DFT results

According to r2SCAN, La2IrPd3Si4 in #115 (remark: metallic, and in good metals electrons carry most of the heat) has a ratio of bulk modulus to shear modulus of 2.65, a speed of sound (longitudinal) of 4.93 km/s, a transverse sound velocity of 2.47 km/s, an average sound velocity of 2.77 km/s, a ΘD of 314 K and a κL,min of 0.80 W m-1 K-1. At the r²SCAN+U level, Ti19O30 in P1 shows a ratio of bulk modulus to shear modulus of 2.59, a speed of sound (longitudinal) of 7.92 km/s, a transverse sound velocity of 4.00 km/s, an average sound velocity of 4.49 km/s, a ΘD of 603 K and a κL,min of 1.8 W m-1 K-1. According to r2SCAN, Ba6NiAg in #163 (remark: metallic, and in good metals electrons carry most of the heat) has a ratio of bulk modulus to shear modulus of 1.89, a speed of sound (longitudinal) of 2.26 km/s, a transverse sound velocity of 1.26 km/s, an average sound velocity of 1.40 km/s, a ΘD of 112 K and a κL,min of 0.19 W m-1 K-1. At the r2SCAN level, Ca2Mg3Ga in R-3m (remark: metallic, and in good metals electrons carry most of the heat) shows a ratio of bulk modulus to shear modulus of 1.48, a speed of sound (longitudinal) of 5.33 km/s, a transverse sound velocity of 3.18 km/s, an average sound velocity of 3.52 km/s, a ΘD of 355 K and a κL,min of 0.75 W m-1 K-1. According to r2SCAN, Ru2ZrGa in #225 (remark: metallic, and in good metals electrons carry most of the heat) has a ratio of bulk modulus to shear modulus of 2.60, a speed of sound (longitudinal) of 5.61 km/s, a transverse sound velocity of 2.83 km/s, an average sound velocity of 3.17 km/s, a ΘD of 380 K and a κL,min of 1.0 W m-1 K-1. At the r²SCAN+U level, Ni3Mo2O8(SeO3) in P-1 shows a ratio of bulk modulus to shear modulus of 2.19, a speed of sound (longitudinal) of 6.21 km/s, a transverse sound velocity of 3.31 km/s, an average sound velocity of 3.70 km/s, a ΘD of 484 K and a κL,min of 1.4 W m-1 K-1. At the r2SCAN level, LaYGa4 in #191 (remark: metallic, and in good metals electrons carry most of the heat) shows a ratio of bulk modulus to shear modulus of 1.28, a speed of sound (longitudinal) of 5.02 km/s, a transverse sound velocity of 3.10 km/s, an average sound velocity of 3.42 km/s, a ΘD of 362 K and a κL,min of 0.79 W m-1 K-1. At the r2SCAN level, PrCoGe in P4/nmm (remark: metallic, and in good metals electrons carry most of the heat) shows a ratio of bulk modulus to shear modulus of 1.71, a speed of sound (longitudinal) of 4.18 km/s, a transverse sound velocity of 2.40 km/s, an average sound velocity of 2.66 km/s, a ΘD of 289 K and a κL,min of 0.67 W m-1 K-1. According to r2SCAN, MnFeSi in #189 (remark: metallic, and in good metals electrons carry most of the heat) has a ratio of bulk modulus to shear modulus of 1.94, a speed of sound (longitudinal) of 6.70 km/s, a transverse sound velocity of 3.70 km/s, an average sound velocity of 4.12 km/s, a ΘD of 535 K and a κL,min of 1.5 W m-1 K-1. According to r2SCAN, PrRh2P2 in P4/nmm (remark: metallic, and in good metals electrons carry most of the heat) has a ratio of bulk modulus to shear modulus of 2.25, a speed of sound (longitudinal) of 5.71 km/s, a transverse sound velocity of 3.02 km/s, an average sound velocity of 3.37 km/s, a ΘD of 393 K and a κL,min of 1.0 W m-1 K-1. At the r²SCAN+rVV10 level, MgCd2Se3 in #44 shows a ratio of bulk modulus to shear modulus of 3.45, a speed of sound (longitudinal) of 3.87 km/s, a transverse sound velocity of 1.77 km/s, an average sound velocity of 1.99 km/s, a ΘD of 196 K and a κL,min of 0.45 W m-1 K-1. At the r2SCAN level, Bi3TiNbO9 in #4 shows a ratio of bulk modulus to shear modulus of 1.38, a speed of sound (longitudinal) of 4.24 km/s, a transverse sound velocity of 2.57 km/s, an average sound velocity of 2.84 km/s, a ΘD of 357 K and a κL,min of 0.93 W m-1 K-1. According to r2SCAN, AgInW2O8 in C2/c has a ratio of bulk modulus to shear modulus of 3.07, a speed of sound (longitudinal) of 4.84 km/s, a transverse sound velocity of 2.31 km/s, an average sound velocity of 2.59 km/s, a ΘD of 333 K and a κL,min of 0.98 W m-1 K-1. According to r2SCAN, LaAgGa in #187 (remark: metallic, and in good metals electrons carry most of the heat) has a ratio of bulk modulus to shear modulus of 2.47, a speed of sound (longitudinal) of 3.69 km/s, a transverse sound velocity of 1.89 km/s, an average sound velocity of 2.12 km/s, a ΘD of 219 K and a κL,min of 0.50 W m-1 K-1. At the r²SCAN+rVV10 level, Ba5SrS6 in C2/m shows a ratio of bulk modulus to shear modulus of 1.72, a speed of sound (longitudinal) of 4.48 km/s, a transverse sound velocity of 2.56 km/s, an average sound velocity of 2.84 km/s, a ΘD of 267 K and a κL,min of 0.53 W m-1 K-1. At the r2SCAN level, Y6MgRu2 in #71 (remark: metallic, and in good metals electrons carry most of the heat) shows a ratio of bulk modulus to shear modulus of 2.16, a speed of sound (longitudinal) of 4.22 km/s, a transverse sound velocity of 2.26 km/s, an average sound velocity of 2.53 km/s, a ΘD of 252 K and a κL,min of 0.55 W m-1 K-1. According to r²SCAN+rVV10, SrSbS2F in P-1 has a ratio of bulk modulus to shear modulus of 1.77, a speed of sound (longitudinal) of 3.62 km/s, a transverse sound velocity of 2.06 km/s, an average sound velocity of 2.29 km/s, a ΘD of 241 K and a κL,min of 0.54 W m-1 K-1. At the r2SCAN level, C-type Sm2O3 shows a ratio of bulk modulus to shear modulus of 2.46, a speed of sound (longitudinal) of 5.55 km/s, a transverse sound velocity of 2.85 km/s, an average sound velocity of 3.19 km/s, a ΘD of 375 K and a κL,min of 0.97 W m-1 K-1. Experiment gives Sm2O3 (phase not stated) a Debye temperature of 426 K. At the r2SCAN level, NaBaP3O9·3H2O in #2 shows a ratio of bulk modulus to shear modulus of 2.00, a speed of sound (longitudinal) of 4.28 km/s, a transverse sound velocity of 2.34 km/s, an average sound velocity of 2.61 km/s, a ΘD of 341 K and a κL,min of 0.96 W m-1 K-1. According to r2SCAN, Pd3Ag2Au6 in #12 (remark: metallic, and in good metals electrons carry most of the heat) has a ratio of bulk modulus to shear modulus of 3.93, a speed of sound (longitudinal) of 3.63 km/s, a transverse sound velocity of 1.58 km/s, an average sound velocity of 1.79 km/s, a ΘD of 208 K and a κL,min of 0.58 W m-1 K-1. According to r2SCAN, Y2TiNbSi2 in #115 (remark: metallic, and in good metals electrons carry most of the heat) has a ratio of bulk modulus to shear modulus of 1.76, a speed of sound (longitudinal) of 5.90 km/s, a transverse sound velocity of 3.36 km/s, an average sound velocity of 3.73 km/s, a ΘD of 405 K and a κL,min of 0.93 W m-1 K-1. At the r²SCAN+U level, V2O3 in #1 shows a ratio of bulk modulus to shear modulus of 2.27, a speed of sound (longitudinal) of 7.37 km/s, a transverse sound velocity of 3.89 km/s, an average sound velocity of 4.35 km/s, a ΘD of 593 K and a κL,min of 1.8 W m-1 K-1. Experimentally, V2O3 (α-Al2O3 type (trigonal), R-3c) has a longitudinal speed of sound of 7.517 km/s (single crystal, 273 K, Hill average, ultrasonic pulse), a transverse speed of sound of 4.058 km/s (single crystal, 273 K, Hill average, ultrasonic pulse) and a Debye temperature of 625.2 K (single crystal, 298 K, from elastic constants, from Hill average moduli, ultrasonic pulse). At the r2SCAN level, V3PtC in #221 (remark: metallic, and in good metals electrons carry most of the heat) shows a ratio of bulk modulus to shear modulus of 1.61, a speed of sound (longitudinal) of 6.55 km/s, a transverse sound velocity of 3.82 km/s, an average sound velocity of 4.23 km/s, a ΘD of 544 K and a κL,min of 1.5 W m-1 K-1. At the r2SCAN level, LaV3O9 in C2221 shows a ratio of bulk modulus to shear modulus of 2.03, a speed of sound (longitudinal) of 4.35 km/s, a transverse sound velocity of 2.37 km/s, an average sound velocity of 2.65 km/s, a ΘD of 312 K and a κL,min of 0.79 W m-1 K-1.